Computed values

Mg substituting for Hf at the 180° domain wall on (100) in ferroelectric orthorhombic (Pca2_1) HfO2, defect at (0, 0, 0) of the nonpolar prototype cell, charge state -2, one per 51 Å² of a wall that preserves the tetragonal pattern and polar-layer registry
functional: PBEsol on r²SCAN+rVV10 geometries
remark: not checked against measurements; the fixed cell favours places midway through a step; uncorrected for its images' field, which can attract the wall
defect–wall interaction energy, with attraction counted as positive: 0.021 eV

head-to-tail 90° (011) domain wall in Pca2_1 HfO2 containing the Al_Hf–V_O defect complex, a twin that exchanges b and c, by the operation (a,c,b), charge +1, defect at (0.5, 0, 0.5) and (0.25, -0.25, 0.75) of the non-polar parent's cell, 3-fold O site, one defect per 74 Å² of wall
functional: r²SCAN on r²SCAN+rVV10 geometries
remark: not checked against measurements; the periodic cell distorts the wall's potential step; the wall slides freely from some places; uncorrected for its images' field, which can attract the wall
defect–wall interaction energy, with attraction counted as positive: 0.436 eV

Lu substituting for Hf at the 180° domain wall on (010) in ferroelectric orthorhombic (Pca2_1) Hf0.5Zr0.5O2, Pbca-type DW (tetragonal-mode reversal, no polar-layer shift), alternating (001) cation planes, charge state -1, defect site (0, 0, 0) of the nonpolar parent, 53 Å² of DW per defect
functional: HSE06 on r²SCAN+rVV10 geometries
remark: not checked against measurements; uncorrected for its images' field, which can attract the wall
defect–wall interaction energy, with attraction counted as positive: 0.041 eV
abs(ΔE) between the two domains: 0.000 eV

P_N substitutional defect at the 180° DW on (10-10) in wz-AlN, IDB* zigzag wall, q = 0, 185 Å² of wall per defect
functional: r²SCAN+rVV10
remark: not checked against measurements
defect–wall interaction energy, with attraction counted as positive: 0.040 eV
abs(ΔE) between the two domains: 0.000 eV